First-principles data

Randomly distributed Hf vacancies in hafnium disilicide in Cmcm (5.9 per 100 lattice sites, or 18% of the Hf sites, atoms at rest, averaged over directions) was studied in PBEsol + Kubo-Greenwood (remark: not checked against measurements), where its residual electrical resistivity equals 129 μΩ·cm and its concentration-normalised residual resistivity of the defects equals 22 μΩ cm per % of sites.
Within r2SCAN + Kubo-Greenwood on PBEsol geometries, randomly located hydrogen interstitial defects (H_i) in scandium trialuminide in Pm3̄m (2.9 per 100 lattice sites, begun on the site that a DFT search chose, atoms at rest, averaged over directions) (remark: not checked against measurements; the extrapolation to zero broadening is over 20% unsure; the interstitials may not be on their most stable site; another site could change it twofold or more) is found to have a residual electrical resistivity of 5.5 μΩ·cm and a concentration-normalised residual resistivity of the defects of 1.9 μΩ cm per % of sites.
Within r2SCAN + Kubo-Greenwood on PBEsol geometries, random substitution of silicon by tungsten in tungsten disilicide in I4/mmm (5.8 per 100 lattice sites, or 9% of the Si sites, atoms at rest, averaged over directions) (remark: not checked against measurements; the true value may be far higher, owing to localization; the host has few or slow carriers, so it may be off severalfold; spin-orbit coupling, which is left out, would probably raise it) is found to have a residual electrical resistivity of 360 μΩ·cm and a concentration-normalised residual resistivity of the defects of 62 μΩ cm per % of sites.
Within r2SCAN + Kubo-Greenwood on PBEsol geometries, randomly distributed Mo vacancies in pentamolybdenum trisilicide in I4/mcm (6.2 per 100 lattice sites, or 10% of the Mo sites, atoms at rest, averaged over directions) (remark: not checked against measurements) is found to have a residual electrical resistivity of 149 μΩ·cm and a concentration-normalised residual resistivity of the defects of 24 μΩ cm per % of sites.
Randomly placed Al atoms on Rh sites in RhAl in Pm-3m (11.8 per 100 lattice sites, or 24% of the Rh sites, atoms at rest, averaged over directions) was studied in PBEsol + Kubo-Greenwood (remark: not checked against measurements; a cell changed shape, which a film might not allow), where its residual electrical resistivity equals 95.8 μΩ·cm and its concentration-normalised residual resistivity of the defects equals 8.1 μΩ cm per % of sites.
Randomly distributed Ta vacancies in tantalum nitride in Fm3̄m (2.9 per 100 lattice sites, or 6% of the Ta sites, atoms at rest, averaged over directions) was studied in PBEsol + Kubo-Greenwood (remark: not checked against measurements; over 15% unsure, as the sampled cells differ; may be somewhat high, as the method gives the perfect crystal a resistivity too; the perfect host distorts too; part may come from the host's own distortion), where its residual electrical resistivity equals 60.3 μΩ·cm and its concentration-normalised residual resistivity of the defects equals 21 μΩ cm per % of sites.
Within LDA + Kubo-Greenwood on PBEsol geometries, randomly placed Al atoms on Ru sites in Ru2Al3 in I4/mmm (12.0 per 100 lattice sites, or 30% of the Ru sites, atoms at rest, averaged over directions) (remark: not checked against measurements; the true value may be far higher, owing to localization) is found to have a residual electrical resistivity of 322 μΩ·cm and a concentration-normalised residual resistivity of the defects of 27 μΩ cm per % of sites.
Within PBEsol + Kubo-Greenwood, randomly placed Al atoms on W sites in Al5W in P6322 (6.2 per 100 lattice sites, or 38% of the W sites, atoms at rest, averaged over directions) (remark: not checked against measurements) is found to have a residual electrical resistivity of 92.3 μΩ·cm and a concentration-normalised residual resistivity of the defects of 15 μΩ cm per % of sites.
Within PBEsol + Kubo-Greenwood, randomly placed Cl atoms on N sites in Ta2N in P-3m1 (3.0 per 100 lattice sites, or 9% of the N sites, atoms at rest, averaged over directions) (remark: not checked against measurements; many defects may have changed form on relaxing) is found to have a residual electrical resistivity of 57.1 μΩ·cm and a concentration-normalised residual resistivity of the defects of 19 μΩ cm per % of sites.
Within r2SCAN + Kubo-Greenwood on PBEsol geometries, randomly distributed Au vacancies in purple plague in Fm3̄m (5.8 per 100 lattice sites, or 17% of the Au sites, atoms at rest, averaged over directions) (remark: not checked against measurements; spin-orbit coupling, which is left out, would probably raise it; many defects may have changed form on relaxing) is found to have a residual electrical resistivity of 26.7 μΩ·cm and a concentration-normalised residual resistivity of the defects of 4.6 μΩ cm per % of sites.
Within LDA + Kubo-Greenwood on PBEsol geometries, randomly placed interstitial H atoms in Rh in Fm-3m (5.8 per 100 lattice sites, atoms at rest, averaged over directions) (remark: not checked against measurements; the extrapolation to zero broadening is over 20% unsure; may be somewhat high, as the method gives the perfect crystal a resistivity too) is found to have a residual electrical resistivity of 1.3 μΩ·cm and a concentration-normalised residual resistivity of the defects of 0.23 μΩ cm per % of sites.
Randomly placed S atoms on Al sites in RuAl in Pm-3m (11.8 per 100 lattice sites, or 24% of the Al sites, atoms at rest, averaged over directions) was studied in LDA + Kubo-Greenwood on PBEsol geometries (remark: not checked against measurements), where its residual electrical resistivity equals 50.2 μΩ·cm and its concentration-normalised residual resistivity of the defects equals 4.3 μΩ cm per % of sites.
Antisite disorder in Al6Re in Cmcm (long-range order parameter 0.75, where 1 is ordered and 0 random, atoms at rest, averaged over directions) was studied in r2SCAN + Kubo-Greenwood on PBEsol geometries (remark: not checked against measurements; the perfect host distorts too), where its residual electrical resistivity equals 169 μΩ·cm.
Within LDA + Kubo-Greenwood on PBEsol geometries, randomly placed Si vacancies in Mo3Si in Pm-3n (6.2 per 100 lattice sites, or 25% of the Si sites, atoms at rest, averaged over directions) (remark: not checked against measurements; the extrapolation to zero broadening is over 20% unsure) is found to have a residual electrical resistivity of 44.7 μΩ·cm and a concentration-normalised residual resistivity of the defects of 7.2 μΩ cm per % of sites.
Randomly placed Pd vacancies in Pd2Al3 in P-3m1 (6.0 per 100 lattice sites, or 15% of the Pd sites, atoms at rest, averaged over directions) was studied in PBEsol + Kubo-Greenwood (remark: not checked against measurements; over 15% unsure, as the sampled cells differ), where its residual electrical resistivity equals 26.0 μΩ·cm and its concentration-normalised residual resistivity of the defects equals 4.3 μΩ cm per % of sites.
Within LDA + Kubo-Greenwood on PBEsol geometries, randomly placed Pt atoms on Si sites in PtSi in Pnma (12.0 per 100 lattice sites, or 24% of the Si sites, atoms at rest, averaged over directions) (remark: not checked against measurements; the perfect host distorts too; part may come from the host's own distortion; the lattice partly rebuilt itself on relaxing; a cell changed shape, which a film might not allow) is found to have a residual electrical resistivity of 161 μΩ·cm and a concentration-normalised residual resistivity of the defects of 13 μΩ cm per % of sites.
Randomly placed interstitial N atoms in TiSi2 in Fddd (11.9 per 100 lattice sites, atoms at rest, averaged over directions) was studied in LDA + Kubo-Greenwood on PBEsol geometries (remark: not checked against measurements; a cell changed shape, which a film might not allow), where its residual electrical resistivity equals 163 μΩ·cm and its concentration-normalised residual resistivity of the defects equals 14 μΩ cm per % of sites.
Random substitution of aluminum by nickel in nickel monoaluminide in Pm3̄m (6.1 per 100 lattice sites, or 12% of the Al sites, atoms at rest, averaged over directions) was studied in PBEsol + Kubo-Greenwood (remark: not checked against measurements), where its residual electrical resistivity equals 18.4 μΩ·cm and its concentration-normalised residual resistivity of the defects equals 3.0 μΩ cm per % of sites.
Within PBEsol + Kubo-Greenwood, randomly distributed Ni vacancies in nickel disilicide in Fm3̄m (2.9 per 100 lattice sites, or 9% of the Ni sites, atoms at rest, averaged over directions) (remark: not checked against measurements) is found to have a residual electrical resistivity of 28.0 μΩ·cm and a concentration-normalised residual resistivity of the defects of 9.7 μΩ cm per % of sites.
Random substitution of nitrogen by boron in hafnium nitride in Fm3̄m (2.9 per 100 lattice sites, or 6% of the N sites, atoms at rest, averaged over directions) was studied in r2SCAN + Kubo-Greenwood on PBEsol geometries (remark: not checked against measurements), where its residual electrical resistivity equals 4.7 μΩ·cm and its concentration-normalised residual resistivity of the defects equals 1.6 μΩ cm per % of sites.
Within r2SCAN + Kubo-Greenwood on PBEsol geometries, random substitution of aluminum by platinum in PtAl in P2₁3 (6.2 per 100 lattice sites, or 12% of the Al sites, atoms at rest, averaged over directions) (remark: not checked against measurements; the host has few or slow carriers, so it may be off severalfold; spin-orbit coupling, which is left out, would probably raise it) is found to have a residual electrical resistivity of 100 μΩ·cm and a concentration-normalised residual resistivity of the defects of 16 μΩ cm per % of sites.
Random substitution of molybdenum by phosphorus in molybdenum in Im3̄m (12.0 per 100 lattice sites, atoms at rest, averaged over directions) was studied in LDA + Kubo-Greenwood on PBEsol geometries (remark: not checked against measurements), where its residual electrical resistivity equals 82.3 μΩ·cm and its concentration-normalised residual resistivity of the defects equals 6.9 μΩ cm per % of sites.
Within r2SCAN + Kubo-Greenwood on PBEsol geometries, atomic site-swapping disorder in Al₂Ca in Fd3̄m (long-range order parameter 0.76, where 1 is ordered and 0 random, atoms at rest, averaged over directions) (remark: not checked against measurements) is found to have a residual electrical resistivity of 89.0 μΩ·cm.
Randomly located nitrogen interstitial defects (N_i) in copper in Fm3̄m (5.8 per 100 lattice sites, atoms at rest, averaged over directions) was studied in PBEsol + Kubo-Greenwood (remark: not checked against measurements), where its residual electrical resistivity equals 60.1 μΩ·cm and its concentration-normalised residual resistivity of the defects equals 10 μΩ cm per % of sites.